Computed values

interface of ZnSeTe (Te content 93.75%) with GaSb, pseudomorphic on GaSb(110) by HSE06+SOC (remark: this method failed a lab check: barrier for electrons) → conduction band offset Ec(second layer) − Ec(first layer) -0.437 eV
interface of KNbO3 with Ba0.5Ca0.5TiO3, pseudomorphic on KNbO3(001) by a dielectric-dependent hybrid+SOC (remark: this method failed a lab check: barrier for electrons) → conduction band offset Ec(second layer) − Ec(first layer) 0.515 eV
Al0.1875Ga0.8125As0.0625P0.9375/Al0.4375Ga0.5625As0.5P0.5 on Al0.3125Ga0.6875P(001) by HSE06+SOC → conduction band offset Ec(second layer) − Ec(first layer) -0.137 eV, valence band offset Ev(first layer) − Ev(second layer) -0.189 eV, calculated bandgap of the first layer 2.189 eV, calculated bandgap of the second layer 1.862 eV
AlN/Al0.5625Ga0.4375N on AlN(10−10) by HSE06+SOC → conduction band offset Ec(second layer) − Ec(first layer) -0.636 eV, calculated bandgap of the first layer 5.635 eV, calculated bandgap of the second layer 4.590 eV